Q: What does DFT (PBEsol) give for non-polar orthorhombic (Pbcn) Hf0.5Zr0.5O2 with In on 6.25% of the cation sites and Ta on 6.25% of the cation sites (stress-free, one quasi-random Hf14Zr14In2Ta2O64 cell) (remark: not checked against measurements)?
A: The energy relative to the polar orthorhombic Pca2_1 phase is 64.7 meV per formula unit.

Q: What does ωB97M-V//ωB97X-D3(BJ) give for gaseous RuH(PF3)2 (name: hydridobis(trifluorophosphine)ruthenium) (remark: not checked against measurements)?
A: The vertical IE is 7.70 eV, the ionization energy (adiabatic) is 7.11 eV, the vertical electron affinity EA_v is 1.47 eV, the EA_adiab is 2.16 eV and the vertical electron detachment energy of the anion is 2.89 eV.

Q: What does r2SCAN on rescaled PBEsol geometries give for (0001) cleavage through a layer of substitutional V on Co sites in Co [P63/mmc] (4.78 V atoms/nm² (1 per 4 primitive surface cells), charge-neutral supercell, cleaved between atomic layers 1.98 Å apart) (remark: not checked against measurements)?
A: The change in work of separation per V solute atom vs. the undoped crystal, without surface relaxation is 0.00 eV, the critical cleavage stress σc for rigid separation, estimated at the PBEsol peak-stress opening is 33.6 GPa and the relative change in peak traction with respect to the pure crystal, estimated at the PBEsol peak opening is -3.4 %.

Q: What does r2SCAN-D4//ωB97X-D3(BJ) give for the gas-phase ligand exchange CuI + SiH3N(CH3)2 → Cu(N(CH3)2) + SiH3I (remark: not checked against measurements)?
A: The reaction enthalpy ΔHr (298 K) is 139.8 kJ/mol.

Q: What does transition-state theory on r2SCAN+rVV10 give for MoCl5 adsorbed on a full inhibitor layer of hexanethiol (bound by HexSH → C6H13* + S* + ½ H2; 2.6 per nm²), less one molecule per cell, on bare Mo(110) (1.54 nm² cell) (remark: not checked against measurements; with estimated vibrations)?
A: The Arrhenius E_des for intact molecular desorption at 400 °C is 6.17 eV, the log10(A_des / s⁻¹) for molecular desorption at 400 °C is 18.1, the log10 of the molecular desorption rate constant in s⁻¹ at 250 °C is -41.5, the log10 of the molecular desorption rate constant in s⁻¹ at 400 °C is -28.2 and the log10 of the molecular desorption rate constant in s⁻¹ at 550 °C is -19.8.

Q: What does HSE06 hybrid DFT give for the boron–vacancy pair in Si (ground-state configuration in each charge state)?
A: The Fermi level above EV at which the stable charge state changes between +1 and 0, for a hydrostatic volume change of -1.5% is 0.186 eV, the Fermi level above EV at which the stable charge state changes between +1 and 0, for a hydrostatic volume change of +1.5% is 0.294 eV, the ε(+1/0) − E_VBM at +2% (001) biaxial strain, lowest-energy orientation is 0.093 eV and the defect level E(+1/0) − Ev in the most stable orientation, uniaxially stressed along [110] to +1% strain is 0.208 eV.

Task: estimate the r2SCAN+rVV10 result for iPrCpH adsorbed on α-cristobalite SiO2(101) with 4.9 single silanols per nm² (coverage 0.61 per nm², intact).
Answer: surface deformation energy 0.14 eV, adsorbate deformation energy 0.01 eV, interaction energy between the deformed adsorbate and the deformed surface -0.93 eV and nonlocal correlation contribution to the adsorption energy (dispersion) -0.37 eV

Task: estimate the r2SCAN+rVV10 result for bis(tert-butylimido)bis(dimethylamido)molybdenum adsorbed on a full inhibitor layer of (dimethylamino)trimethylsilane (bound by SiMe3(NMe2) + H* → SiC3H9* + C2H7N; 2.7 per nm²), less one molecule per cell, on amorphous Al2O3 with 7.2 OH per nm² (1.11 nm² cell) (remark: crowded by its periodic images; one patch of a glass that a learned potential made; the slab has a lower form).
Answer: nearest-neighbour distance from the molecule's N to surface H 2.07 Å, vertical position of the precursor's Mo atom relative to the topmost non-hydrogen atom of the unperturbed layer, positive above 0.8 Å and net charge of the adsorbed molecule by Bader charge analysis 0.03 e

Task: estimate the DFT-LDA result for charge-compensated Bi-doped tetragonal ZrO2 (P42/nmc) with Bi on 12.5% of cation sites and vacancies on 3.12% of O sites (zero pressure, one Zr28Bi4O62 SQS) (remark: not checked against measurements; the tetragonal cell is distorted, and is tetragonal only on average).
Answer: average high-frequency dielectric constant ε∞ 5.80

Task: estimate the ωB97M-V//ωB97X-D3(BJ) result for gaseous SnMe(NH2) (name: amido(methyl)tin).
Answer: multiplicity of the most stable spin state 1

Q: What does ωB97X-D3(BJ) give for the product complex of the gas-phase ligand exchange Ru(C2H5)Cp(CO)2 + AlI3 → RuCpI(CO)2 + Al(C2H5)I2 (in the singlet electronic state)?
A: The S_rel (298 K, 1 bar, separated reactants as zero) is -179.8 J/(mol K) and the q_Hirshfeld (first reactant fragment) is 0.21 e.

Q: What does DD-PBE0 on HSE06 geometries give for Co on Zn's site in wurtzite ZnO [P63mc] (charge 0, spin 3/2, about C3v symmetry)?
A: The total spin population on the Co atoms is 2.72 electrons, the total spin population on the O atoms is 0.26 electrons and the total spin population on the Zn atoms is 0.02 electrons.

Q: What does HSE06 hybrid DFT give for interstitial N in InGaZnO4 [P2/m] (Ga and Zn ordered in rows, charge +1, spin 1, about Cs symmetry, nucleus: O with 2 Ga at 1.87 to 2.06 Å and 2 Zn at 1.98 to 1.99 Å, 3.57 Å from the atom with the most spin) (remark: this charge is never the stable one)?
A: The local p-channel spin population (PAW-sphere projection) is 0.013 electrons.

Q: What does RPBE on rescaled r2SCAN geometries give for N bound to the Si vacancy in Ni3Si [Pm-3m] (N with 1 Si and 4 Ni neighbors, incl. Si vacancy formation, μ_N from NH3 with H2 as product, μ_Si from pure Si) (remark: not checked against measurements)?
A: The E_sol (no ZPE) is 5.38 eV and the ΔE_sol (with r2SCAN ZPE correction) is 4.99 eV.

Task: estimate the r2SCAN-D4//ωB97X-D3(BJ) result for bond scission in a free MoOCl(NH2) molecule to form MoOCl and NH2 (remark: not checked against measurements; a ground state's spin is unsure).
Answer: bond dissociation energy at 0 K 3.62 eV

Task: estimate the HSE06-D3(BJ) on r2SCAN+rVV10 geometries result for a bilayer of H-MoSTe (S-Mo-Te from the bottom) on WSe2 midway between AbA BaB and AbA CbC stacking (site letters run upward, cations lowercase and anions uppercase, layers constrained to equal in-plane lattice constants) (remark: not checked against measurements).
Answer: ΔV (top vacuum − bottom vacuum) 1510.5 mV